DFT results

Within r2SCAN+rVV10, the (1-11) As11Br12RhS12 surface (space group P1) is found to have a surface energy γ of 0.26 J/m².

B6Ba3Ca5N12Na2 (space group P2/m) was studied in r2SCAN meta-GGA, where its computed lowest direct bandgap equals 2.72 eV.

aluminum titanium molybdenum oxide (Al7TiMo8O24) (space group Pm) was studied in r2SCAN+U, where its theoretical density equals 4.76 g/cm^3 and its energy relative to competing phases equals 105 meV atom⁻¹.

Within r2SCAN+rVV10, Na4P2Se6 (space group C2/m) is found to have a theoretical density of 3.43 g/cm^3, an energy relative to competing phases of -29 meV atom⁻¹ and a cohesion energy of 3.16 eV atom⁻¹.